Calculated properties

## CoSe2 (Pa-3), on the lattice of CoTe2
DFT (PBEsol) results
remark: doubtful
density of states within about 0.4 eV of the Fermi energy: 0.590 states/eV per atom